PBE gives Al2Ga2As3P (space group Fmm2, #42) an isotropic aggregate VS of 3.222 km/s and a Debye temperature from elastic constants of 374.8 K. PBE gives neutral vanadium on the Fe site in V2FePd intermetallic (space group P4/mmm, #123) (32-atom supercell, referenced to the pure elements) a formation energy of 0.57 eV. PET-OMat-S (machine-learned potential) predicts that Ta2AsP (space group Pc, #7) has a heat of formation of -0.70 eV/atom. LDA predicts that SnPb2SSe2 (11-20) (space group P3m1, #156) (film thickness 4.3 Å) has a computed direct gap Eg,dir of 1.430 eV. PBEsol predicts that B2 cobalt aluminide (110) (space group Pm-3m, #221) (film thickness 10.0 Å) has a γ_surf of 2.42 J m⁻². LDA gives the (11-20) surface of Ga2Al3As5 (space group Cm) (4.0 Å film) a computed direct gap Eg,dir of 1.976 eV. PBEsol predicts that the (010) facet of gadolinium yttrium germanide GdYGe2 (space group Amm2, #38) (film thickness 4.3 Å) has a largest local magnetic moment (spin contribution) of 7.049 μ_B. PBEsol predicts that a Cd-for-Sc substitution (CdSc) (site 1 of 2) in lutetium scandium nitride LuSc3N4 (space group R-3m, #166) (1/12 substitution) has an energy of substitution of 6.37 eV. PBEsol predicts that MoSn2 intermetallic (space group P6_222, #180) has a heat of formation of 0.08 eV/atom. PBE predicts that neutral Cu in an interstitial position (Cu(i)) in rock-salt calcium telluride (space group Fm-3m, #225) (32-atom supercell) has a largest displacement magnitude among host-lattice atoms of 0.203 angstrom. r2SCAN predicts that AlBN2 (11-20) (space group R3m, #160) (film thickness 14.2 Å) (remark: doubtful: the cells may differ in a second way, such as a distortion that only some of them made, so their differences needn't come from the stated change) has a γ_surf of 0.71 J m⁻². PBEsol predicts that the (110) surface of LuReNiAl (space group F-43m) (8.9 Å film) has a γ_surf of 1.39 J m⁻².